{"formula": "antipolar Pbca HfO2 (211) slab in vacuum (5 cation layers)", "case": "10.0 × 5.2 × 5.0 Å cell setting, -3% equibiaxial strain, adsorbate-free", "xc": "r²SCAN+rVV10", "remark": "not checked against measurements", "mean effective coordination number CN_eff for cation plane 1 from the top surface and its counterpart from the bottom surface": 5.8, "mean effective coordination number CN_eff for cation plane 2 from the top surface and its counterpart from the bottom surface": 6.8, "mean effective coordination number CN_eff for cation plane 3 from the top surface and its counterpart from the bottom surface": 6.8}
{"formula": "unmodified gold (111)", "case": "ordered monolayer of the thiol C4H10S (R-SH → RS* + ½ H2, R = butyl), molecular coverage 5.49 nm⁻², 2 per periodic cell", "xc": "r²SCAN+rVV10 on rev-vdW-DF2 geometries", "remark": "this kind of calculation missed its lab check; without the metal adatoms that real thiolates bind; such changes were mostly too negative; without the herringbone reconstruction", "WF shift vs. uncoated substrate [eV]": -1.00}
{"formula": "amorphous Al2O3 with 7.2 OH/nm²", "case": "reaction Mo(C6H6)2 → Mo(C6H6)* + C6H6, cell footprint 1.11 nm²", "xc": "r²SCAN+rVV10", "remark": "one patch of a glass that a learned potential made; the slab has a lower form", "lower limit of the transition-state imaginary frequency [cm-1]": 82, "zero-point vibrational energy (ZPVE) correction to the transition-state energy vs separated reactants [eV]": -0.04}
{"formula": "wurtzite GaN", "sg": "P63mc", "case": "F on N's site next to interstitial H, charge +1, C1 symmetry, local vibrational mode: the 3rd highest of 4", "xc": "r²SCAN", "harmonic vibrational frequency [cm-1]": 827, "harmonic vibrational frequency (72-site supercell, single k-point) [cm-1]": 832}
{"formula": "C + Br system (two neutral atoms in free space)", "case": "energies in the center-of-mass system, collision at zero impact parameter, lowest state found", "xc": "scalar-relativistic Hartree-Fock", "remark": "not checked against measurements", "closest-approach distance at 1 eV [Å]": 1.466, "closest-approach distance at 3 eV [Å]": 1.386, "closest-approach distance at 10 eV [Å]": 1.237, "closest-approach distance at 30 eV [Å]": 1.054, "closest-approach distance at 100 eV [Å]": 0.815, "closest-approach distance at 300 eV [Å]": 0.580}
{"formula": "In-Ga-Zn oxide (amorphous, 10:1:1 metal atomic ratio)", "case": "O atom (bonded to 2 In and 1 Ga; 2.55 Å from the defect) at an O vacancy (charge +2; the missing O was bonded to 2 In, 1 Ga and 1 Zn; nearest metals Zn at 1.9 Å, In at 2.3 Å, In at 2.5 Å, Ga at 2.5 Å and Ga at 3.6 Å)", "xc": "LAK on r²SCAN geometries", "remark": "such values missed their lab check; a learned potential made the glass", "C_Q(¹⁷O) [MHz]": 4.81}
{"formula": "the reaction Co(iPr-amd)2* + O* → Co(iPr-amd)* + CH3CH(CH3)NC(CH3)(O)NCH(CH3)CH3* on Co(0001)", "case": "iPr-amd: N,N'-diisopropylacetamidinate", "xc": "RPBE//rev-vdW-DF2", "remark": "the barrier may be far too high, as the path may not begin at the reactant's lowest pose; only an estimate, as no saddle converged", "Ea relative to separately adsorbed reactants [eV]": 4.01}
{"formula": "the gas-phase ion-pair formation e⁻ + MoO2(OH) → MoO2⁺ + OH⁻ + e⁻", "xc": "ωB97M-V//ωB97X-D3(BJ)", "remark": "not checked against measurements", "thermodynamic energy threshold E_thr at 0 K [eV]": 11.78}
{"formula": "HfO2:Er (Pca2₁, 18.8% cation-site substitution, 4.69% of O sites vacant for charge balance)", "case": "σ = 0, single SQS configuration, Hf26Er6O61", "xc": "r²SCAN", "remark": "not checked against measurements; the polar phase is strongly distorted", "unit-cell edge length a [Å]": 5.219, "unit-cell dimension along the b axis [Å]": 5.103, "c-axis lattice parameter [Å]": 5.128}
{"formula": "bare Mo(110) slab", "case": "MoO2Cl2 adsorbed on a full inhibitor layer of methanethiol (bound by MeSH → CH3S* + ½ H2; 7.8 per nm²), cell footprint 1.54 nm²", "xc": "r²SCAN+rVV10", "remark": "the adsorbed precursor is ionized, so this holds only at about one per cell", "minimum Mo(molecule)–H(inhibitor) distance [Å]": 2.99, "vertical position of the precursor's Mo atom relative to the topmost non-hydrogen atom of the unperturbed layer, positive above [Å]": 2.9, "Bader net charge of the adsorbate [e]": -0.69}
{"formula": "Ir interstitial in a-SiO2", "case": "defect charge +3, EF at mid-gap, mean over cells (lowest-energy site in each)", "xc": "r²SCAN+rVV10 on r²SCAN geometries", "remark": "not checked against measurements; a learned potential made the glass", "insertion energy relative to bulk Ir [eV]": 11.25, "solution energy relative to an isolated Ir atom [eV]": 3.68}
{"formula": "tetragonal (P42/nmc) ZrO2 with Mg on 3.12% of the cation sites and compensating vacancies on 1.56% of the O sites", "case": "stress-free, one quasi-random Zr31MgO63 cell", "xc": "r²SCAN+rVV10", "Mg effective coordination number": 4.9, "mean bond length at Mg sites [Å]": 2.092, "Zr effective coordination number": 6.7, "mean bond length at Zr sites [Å]": 2.155, "O effective coordination number": 3.4, "mean bond length at O sites [Å]": 2.154}
{"formula": "reaction Sc(MeCp)3(g) + 3/2 [AlI3]2(g) + 3 H2(g) → Al3Sc(s) + 3 cyclo[C(CH2)CHCHCHCH](g) + 9 HI(g)", "xc": "RPBE//rev-vdW-DF2", "remark": "this method missed its lab check, putting depositions too far uphill", "reaction energy (electronic) [eV]": 13.31, "Gibbs free energy change at 200 °C for gaseous reactants and products each at 1 bar [eV]": 7.93, "Gibbs free energy change at 300 °C for gaseous reactants and products each at 1 bar [eV]": 6.98, "Gibbs free energy change at 400 °C for gaseous reactants and products each at 1 bar [eV]": 6.04}
{"formula": "zinc-blende BP", "sg": "F-43m", "case": "interstitial Mg, charge +2, no free-carrier scattering", "xc": "r²SCAN + T-matrix and Boltzmann transport", "remark": "this method missed its lab check on dopants that give free carriers", "defect concentration for a 10% reduction in lattice thermal conductivity at room temperature [per cm³]": 7.1e+18, "defect concentration for a 50% reduction in lattice thermal conductivity at room temperature [per cm³]": 1.1e+20}
{"formula": "cleavage of the Si–H bond in the Si(GeH3)2(OH)–H cluster model of SiGe by HF2⁻ in aqueous solution", "case": "3 additional explicit water molecules, 1 M etchant, associative mechanism", "xc": "ωB97M-V/SMD//B3LYP-D4", "remark": "this method missed its lab check", "Δ‡G at 25 °C (greatest increase from the reactants or any preceding local minimum) [kJ/mol]": 72.7, "log10 of the pseudo-first-order Eyring rate constant per bond in s⁻¹ at 25 °C and 1 mol/L etchant": 0.1, "log_10 of the second-order transition-state theory rate constant per bond in M⁻¹ s⁻¹ (25 °C, dilute limit)": 0.1}
{"formula": "GaAs (gallium arsenide)", "case": "Ge(i) migration, path: the lowest for long-range travel, charge +2", "xc": "r²SCAN", "remark": "a rival form or path lies close; this method missed its lab check", "migration energy Em at ΔV/V0 = -1.5% (hydrostatic) [eV]": 1.403, "migration energy Em at ΔV/V0 = +1.5% (hydrostatic) [eV]": 1.277, "Em at -2% biaxial (001) in-plane strain, most favourable orientation [eV]": 1.386, "migration energy at -1% strain under uniaxial stress along [110], most favorable orientation [eV]": 1.321, "migration energy at +1% strain under uniaxial stress along [110], most favorable orientation [eV]": 1.261}
{"formula": "reaction of the HF2⁻ anion with Si(OH)3–OSiH3 (model compound for SiO2) that cleaves the Si–O linkage in water", "case": "2 additional explicit water molecules, 1 M etchant, associative mechanism", "xc": "LC-ωPBE-D3(BJ)/SMD//B3LYP-D4", "remark": "this method missed its lab check", "Δ‡G at 25 °C (greatest increase from the reactants or any preceding local minimum) [kJ/mol]": 49.1, "log10 of the pseudo-first-order Eyring rate constant per bond in s⁻¹ at 25 °C and 1 mol/L etchant": 4.2}
{"formula": "gaseous MnH(CO)", "case": "name: carbonylhydridomanganese", "xc": "ωB97M-V//ωB97X-D3(BJ)", "remark": "spin-contaminated", "energy change on structural relaxation of the anion after vertical electron attachment [eV]": -0.03}
{"formula": "InGaZnO4 with an amorphous structure", "case": "one H2O molecule, min.-energy site, 1 cell, d(center–nearest atom) = 2.05 Å in pristine glass, min. contact d(H···O) = 1.31 Å", "xc": "rev-vdW-DF2 on r²SCAN+rVV10 geometries", "remark": "not checked against measurements; a learned potential made the glass; bonds of the glass change; for the intact gas, which may also react with the glass", "solution energy (relative to the free gas, negative if bound) [eV]": -0.19}
{"formula": "OsAl", "sg": "No. 221", "case": "V_Os–C complex, carbon with 2 Al and 3 Os in its coordination shell", "xc": "r²SCAN", "minimum C-Al distance [Å]": 1.92, "minimum C-Os distance [Å]": 1.97, "d(C–nearest occupied ideal Al site) [Å]": 1.50, "shortest C–V_Os distance [Å]": 2.2}
{"formula": "Al(EtCp) adsorbed on Al/Co-terminated CoAl(110)", "xc": "r²SCAN+rVV10//rev-vdW-DF2", "remark": "the same calculation in rev-vdW-DF2 missed its lab check on binding energies; the slab's lower magnetic state isn't used", "harmonic-oscillator adsorption free energy at 10 Pa, 200 °C [eV]": -2.31, "harmonic-oscillator adsorption free energy at 10 Pa, 300 °C [eV]": -2.03, "harmonic-oscillator adsorption free energy at 10 Pa, 400 °C [eV]": -1.76}
{"formula": "O2 on H-covered Ru(0001) (θ_H = 1 ML, fcc hollows)", "case": "intact molecule, surface coverage 0.99 nm^-2", "xc": "rev-vdW-DF2", "remark": "at best metastable, as a reacted form is lower in r2SCAN+rVV10; a bond of the surface opens", "shortest O-Ru bond length between adsorbate and surface [Å]": 2.03}
{"formula": "GaN (wurtzite), Mg content 16.7% and Zr content 16.7% of cation sites", "case": "stress-free, one Ga32Mg8Zr8N48 SQS, homogeneous ferroelectric reversal along the path through the layered-hexagonal nonpolar reference", "xc": "r²SCAN+rVV10", "remark": "not checked against measurements", "barrier height for polarization switching [meV per formula unit]": 229.6, "energy of the polarization-reversed state with respect to the starting state, for a fixed dopant arrangement [meV per formula unit]": -1.3, "spontaneous polarisation along c, taken as half the switched charge [μC/cm2]": 118.8}
{"formula": "gaseous BH2OCH(CH2N(CH3)2)(CH3)", "case": "10 Pa in N2 diluent (100 Pa)", "xc": "unimolecular rate theory on r²SCAN-D4//PBE0-D3(BJ)", "remark": "the same calculation in ωB97M-V missed its lab check on main-group rates; faster routes may be missing", "log10 of an upper bound on the total one-step unimolecular decomposition rate in s⁻¹ at 100 °C": -14.4, "log10 of an upper bound on the total one-step unimolecular decomposition rate in s⁻¹ at 200 °C": -7.1, "log10 of an upper bound on the total one-step unimolecular decomposition rate in s⁻¹ at 300 °C": -2.4, "log10 of an upper bound on the total one-step unimolecular decomposition rate in s⁻¹ at 400 °C": 1.0, "conservative (lower-bound) decomposition temperature, total one-step unimolecular rate of 0.01 s⁻¹ [°C]": 310}
{"formula": "Br in place of one Al atom 4.3 Å below the Al/Rh-terminated RhAl(110) surface", "xc": "rev-vdW-DF2", "remark": "this method missed its lab check on pure metals", "substitutional formation energy E_f (μ_Br from gaseous HBr minus 1/2 H2, μ_Al from bulk solid Al) [eV]": 5.84}
{"formula": "gas-phase reaction CoCp2 + HF → CoCpF + CpH", "xc": "transition-state theory on CCSD(T)//PBE0-D3(BJ)", "remark": "not checked against measurements; a ground state's spin is unsure; a large T1 diagnostic; the products need a change of spin; the barrier from the reactants' complex may be much higher", "log10 of the pseudo-first-order rate constant in s⁻¹ at 100 Pa of co-reactant and 200 °C": -10.3, "log10 of the pseudo-first-order rate constant in s⁻¹ at 100 Pa of co-reactant and 300 °C": -7.9, "log10 of the pseudo-first-order rate constant in s⁻¹ at 100 Pa of co-reactant and 400 °C": -6.2}
{"formula": "H2S on unpassivated TaC(100)", "case": "intact molecule, surface coverage 0.78 nm^-2", "xc": "rev-vdW-DF2", "shortest S-Ta bond length between adsorbate and surface [Å]": 2.70}
{"formula": "wurtzite AlN with In on 25% of the cation sites", "case": "stress-free, one quasi-random Al36In12N48 cell, single domain", "xc": "r²SCAN+rVV10", "remark": "this method missed its lab check", "piezoelectric tensor component d33 [pm/V]": 5.4, "piezoelectric tensor component d31 [pm/V]": -2.5, "piezoelectric tensor component d15 [pm/V]": -3.9, "effective piezoelectric coefficient d33,f of a clamped film along c [pm/V]": 3.92}
{"formula": "Rh(111) (clean surface)", "case": "O atom (in ClMoO2; bonded to Mo, and to Rh of the surface; one of 2 alike) of the adsorbed product of the step MoO2Cl2 → MoO2Cl* + Cl*, adsorbate coverage of 1.01 per nm²", "xc": "r²SCAN ΔSCF on r²SCAN+rVV10 geometries", "remark": "its lab check passed, but had no case like this; the product may have lower forms", "O 1s core-level binding energy relative to EF (calibrated against one experimental peak) [eV]": 529.90}
{"formula": "α-quartz silica", "sg": "No. 154", "case": "Hg(Si) defect, q = -2", "xc": "r²SCAN", "QTAIM charge of a single Si atom 3.4 Å away from the defect centre [e]": 3.20, "QTAIM charge of a single O atom 3.7 Å away from the defect centre [e]": -1.62, "O Bader charge (mean of 2 atoms, 3.8 Å from defect centre) [e]": -1.62}
{"formula": "gaseous Sn(SiH3)", "case": "name: (silyl)tin", "xc": "binary-encounter-Bethe (BEB) theory on Hartree-Fock orbitals with an ωB97M-V threshold", "remark": "not checked against measurements", "⟨σ_ion v⟩ for Maxwellian electrons at kT_e = 2 eV [m³/s]": 1.3e-15, "⟨σ_ion v⟩ for Maxwellian electrons at kT_e = 3 eV [m³/s]": 6.6e-15, "⟨σ_ion v⟩ for Maxwellian electrons at kT_e = 5 eV [m³/s]": 2.8e-14, "⟨σ_ion v⟩ for Maxwellian electrons at kT_e = 10 eV [m³/s]": 1e-13}
{"formula": "In-Ga-Zn oxide (amorphous, 5:1:3 metal atomic ratio)", "case": "In atom (bonded to 7 O; to 6 O without the defect; 2.54 Å from the defect) at interstitial H (charge -1; as H on metal; nearest metals In at 1.9 Å, In at 1.9 Å, In at 2.5 Å, In at 2.8 Å and Zn at 3.3 Å)", "xc": "r²SCAN", "remark": "not checked against measurements; a learned potential made the glass; usually not the lowest form at this charge; without the cell's charged background, about 0.2 eV higher per unit of positive charge; with the core hole its sign may differ", "In 1s binding energy shift without final-state effects, relative to the In average in the defect-free film [eV]": 0.32, "initial-state ΔBE(In 1s) vs. the same atom without the defect [eV]": 0.05}